Calculated properties

According to r²SCAN+rVV10, a surface Si atom (bonded to 4 Ni, and to In of the adsorbate; level with the adsorbate-free surface's top heavy atom; one of 2 alike) beside reacted InMe3 (split into CH3In (on Ni and Si) and 2 × CH3 (on Si)) on bare NiSi(010), in the setting Pnma, whose b is the shortest axis (coverage 0.89 per nm²) (remark: the thin slab distorts; the surface is metastable, as it has a lower form; other products may be lower) has a smallest bonded Si–Ni distance of 2.27 Å, a d$_{max}$(Si–Ni) of 2.44 Å and a surface–adsorbate Si–In bond length of 2.70 Å.